First-principles data

With r2SCAN, we obtain for Cs2NbClI5 (I4mm) a density of states within about 0.4 eV of the Fermi level of 0.783 states/eV per atom. Calculations on LaPd3Ge (Imma) with SOGGA yield a density of states within about 0.4 eV of the Fermi level of 0.505 states/eV per atom. With r2SCAN, we obtain for Co$_\text{Ga}^{0}$ in Sc$_4$Co$_3$Ga (P4/mmm, #123) (32-atom supercell) a density of states within about 0.4 eV of the Fermi level of 0.479 states/eV per atom, a spin polarisation near the Fermi level of 8.05 %, a net spin moment of the cell of 5.669 μB and a largest spin moment on one atom of 1.650 μB. Calculations on Ca$_\text{Sn}^{0}$ in Ca$_3$Sn (P6$_3$/mmc, #194) (24-atom supercell) with PBEsol yield a density of states within about 0.4 eV of the Fermi level of 0.724 states/eV per atom. Calculations on a neutral Si vacancy (9-fold site) in Zr3MoSi2 (Pmc21) (24-atom cell) with r2SCAN+SOC yield a density of states within about 0.4 eV of the Fermi level of 0.770 states/eV per atom. With HISS, we obtain for Sb$_\text{Ge}$ (site 12 of 13) in SnGe$_{13}$ (P1, #1) (1-in-26 replacement) a density of states within about 0.4 eV of the Fermi level of 0.180 states/eV per atom. With PBEsol, we obtain for YCoRuGe$_2$ (I$\bar{4}$m2, #119) a density of states within about 0.4 eV of the Fermi level of 0.511 states/eV per atom. With HSEsol, we obtain for Pb$_\text{In}$ in Ni$_3$In (P6$_3$/mmc, #194) (1-in-6 replacement) a density of states within about 0.4 eV of the Fermi level of 0.353 states/eV per atom, a spin polarisation near the Fermi level of -25.39 % and a largest spin moment on one atom of 0.628 μB. Calculations on Va$_\text{Ta}^{0}$ in TaWS$_4$ (R3m, #160) (24-atom supercell) with r2SCAN+rVV10 yield a density of states within about 0.4 eV of the Fermi level of 0.281 states/eV per atom. Calculations on Va$_\text{Nb}^{0}$ (12-fold site) in Nb$_6$FeAs$_2$ (P31m, #157) (27-atom supercell) with PBEsol yield a density of states within about 0.4 eV of the Fermi level of 0.696 states/eV per atom. Calculations on Sr substituting for Ba in BaPtPdAl2 (Cmme) (1 in 6) with PBEsol yield a density of states within about 0.4 eV of the Fermi level of 0.576 states/eV per atom. Calculations on V4Cr3Ir (P4/mmm) with LDA yield a density of states within about 0.4 eV of the Fermi level of 0.641 states/eV per atom.